Simulation summary

Hf4CN3 (space group Cmmm, #65), neutral Vac_Hf (next to 2 C and 4 N), calculated in a cell of 32 atoms by r²SCAN => density of states N(E) averaged over approximately EF ± 0.4 eV 0.209 states/eV per atom
Ti3NbN4 (space group Cmmm) by LDA => density of states N(E) averaged over approximately EF ± 0.4 eV 0.441 states/eV per atom
Pt3CuAl4 (space group R3, #146), Cd_Al (next to 2 Cu and 5 Pt), 6.25% Cd-doped by PBE => density of states N(E) averaged over approximately EF ± 0.4 eV 0.181 states/eV per atom
Hf3Ru3BiP2 (space group P-6) by PBEsol => density of states N(E) averaged over approximately EF ± 0.4 eV 0.491 states/eV per atom
diamond-cubic germanium, neutral Vac_Ge, calculated in a cell of 54 atoms by SCAN (remark: doubtful) => density of states N(E) averaged over approximately EF ± 0.4 eV 0.134 states/eV per atom
Li2Mg (space group Cmcm, #63), (100) face, film 12.2 angstroms in thickness by PBE => density of states N(E) averaged over approximately EF ± 0.4 eV 0.546 states/eV per atom
La3Sn (space group Pm-3m), Al substituting for Sn, 1 in 8 by PBE => density of states N(E) averaged over approximately EF ± 0.4 eV 1.191 states/eV per atom
ZrTa2C3 (space group P-3m1), neutral Zr vacancy, 24-atom cell by PBEsol => density of states N(E) averaged over approximately EF ± 0.4 eV 0.262 states/eV per atom
CdCuAl4O8 (space group F-43m) by PBE (remark: doubtful) => density of states N(E) averaged over approximately EF ± 0.4 eV 0.244 states/eV per atom, DOS spin polarization near EF -76.85 %
DyCoSi (space group Pnma, #62) by PBE => density of states N(E) averaged over approximately EF ± 0.4 eV 1.808 states/eV per atom, DOS spin polarization near EF -65.47 %, largest on-site spin moment 4.774 μB
orthorhombic palladium monogermanide, (010) face, film 3.6 angstroms in thickness by PBEsol => density of states N(E) averaged over approximately EF ± 0.4 eV 0.515 states/eV per atom
BiSb3Te6 (space group Cm, #8) by PBE+D3(BJ) (remark: doubtful: the average over energy may be far from the value at the Fermi level itself, and can even change the other way) => density of states N(E) averaged over approximately EF ± 0.4 eV 0.179 states/eV per atom
CoNiSi4 (space group R-3m, #166), Cu_Ni, 1/4 substitution by LDA => density of states N(E) averaged over approximately EF ± 0.4 eV 0.203 states/eV per atom
Zr2Ti3N5 (space group R-3m, #166), neutral Zr_Ti (site 1 of 2), calculated in a cell of 40 atoms by r²SCAN+D3(BJ) => density of states N(E) averaged over approximately EF ± 0.4 eV 0.366 states/eV per atom
IrCoNiAl3 (space group P4mm, #99), neutral Ir_Co, calculated in a cell of 24 atoms by r²SCAN => density of states N(E) averaged over approximately EF ± 0.4 eV 0.288 states/eV per atom, DOS spin polarization near EF 20.89 %, net spin magnetisation per cell 2.269 μB, largest on-site spin moment 0.855 μB
calcium diantimonide (space group P21/m, #11) by r²SCAN => density of states N(E) averaged over approximately EF ± 0.4 eV 0.255 states/eV per atom
AuAg3 (space group P63/mmc, #194), Pd_Au, 1/6 substitution by PBE (remark: doubtful) => density of states N(E) averaged over approximately EF ± 0.4 eV 0.247 states/eV per atom
Li2Y (space group Fd-3m, #227), neutral O_i, calculated in a cell of 24 atoms by r²SCAN (remark: doubtful: the average over energy may be far from the value at the Fermi level itself, and can even change the other way) => density of states N(E) averaged over approximately EF ± 0.4 eV 0.762 states/eV per atom
Ta4Pt4S11ClSe4 (space group P3m1, #156) by LDA => density of states N(E) averaged over approximately EF ± 0.4 eV 0.415 states/eV per atom
Zr3TaAl2C2 (space group P3m1) by PBE => density of states N(E) averaged over approximately EF ± 0.4 eV 0.365 states/eV per atom
HfWO4 (space group P-1), Nb substituting for W, 25% Nb by r²SCAN => density of states N(E) averaged over approximately EF ± 0.4 eV 0.441 states/eV per atom
beryllium (space group P63/mmc, #194) by PW91 => density of states N(E) averaged over approximately EF ± 0.4 eV 0.066 states/eV per atom
Nb2CN (space group P-3m1), under +2% of biaxial strain in the (0001) plane by PBE => density of states N(E) averaged over approximately EF ± 0.4 eV 0.426 states/eV per atom
Cu3Au-type Cu3Pt, Mn_Cu, 1/24 substitution by PBEsol => density of states N(E) averaged over approximately EF ± 0.4 eV 0.378 states/eV per atom, DOS spin polarization near EF 0.79 %, net spin magnetisation per cell 4.369 μB, largest on-site spin moment 3.630 μB